## Cs6Ta5NbBrF35 [#1]
r²SCAN+rVV10 results
EST (hole): 1.60 eV
energy of the self-trapped hole level above the valence band maximum: 3.24 eV

## K2HfO3 [#193]
r2SCAN meta-GGA results
EST (hole): 0.88 eV
energy of the self-trapped hole level above the valence band maximum: 2.41 eV
depth of the small hole polaron state localised on oxygen: 2.41 eV

## LiCa6LaTi8O24 [#6]
r2SCAN meta-GGA results
EST (hole): 0.49 eV
energy of the self-trapped hole level above the valence band maximum: 1.43 eV

## MgSnF6 (magnesium hexafluorostannate) [#148]
r2SCAN meta-GGA results
EST (hole): 1.76 eV
energy of the self-trapped hole level above the valence band maximum: 4.18 eV
hole polaron hopping barrier: 0.20 eV